First-principles data

## NbS7SeW3 in P3m1, No. 156, external pressure of 4 GPa
rev-vdW-DF2 results
mean density of states in a window of roughly ±0.4 eV centred on E_F: 0.221 states/eV per atom